Compound & Symmetry & Method & Formation energy [eV per atom] \\
\hline
Zr$_2$SrBaSeS$_5$ & Pmc2$_1$, #26 & r2SCANh & -2.10 \\
BaSbI & P2$_1$/m, #11 & r2SCAN+rVV10 & -1.54 \\